Simulation summary

Q: What does BEEF-vdW give for tetragonal CdTa2O6 (cadmium metatantalate) (P4_2/mnm) (keeping the ZnTa2O6 lattice)?
A: The calculated minimum vertical band gap is 3.027 eV.

Task: estimate the WC result for rhombohedral CaAl2ZrO6 (R3).
Answer: calculated minimum vertical band gap 4.513 eV

Q: What does GW (G₀W₀@HSE06) give for triclinic InBrI2 (P-1) (under 4 GPa)?
A: The calculated minimum vertical band gap is 2.670 eV.

Q: What does SCAN0 give for orthorhombic HZnOF (Pmn2_1)?
A: The calculated minimum vertical band gap is 5.884 eV.

Q: What does DFT-HSE06 give for triclinic Na2Ba2UO2S4 (P-1) (+3.6% strain applied along the [001] axis)?
A: The calculated minimum vertical band gap is 2.744 eV and the reciprocal of the direction-averaged inverse hole effective mass is 1.544 mₑ.

Task: estimate the GW (G₀W₀@r2SCAN) result for orthorhombic CTe2 (carbon ditelluride) (Pbcn) (ε_biax = +1.6% in the (001) plane).
Answer: calculated minimum vertical band gap 2.546 eV

Q: What does DFT (LDA) give for MgCd2Hg2Te5 (I-4m2) (+2% uniaxial strain along [001]) (remark: doubtful: the gap is so narrow that the bands may be crossed or inverted)?
A: The calculated minimum vertical band gap is 0.052 eV.

Q: What does revM11 give for CaZrPb2O6 (F-43m) (on the lattice of CaTiPb2O6)?
A: The calculated minimum vertical band gap is 9.978 eV and the median optical transition energy is 14.13 eV.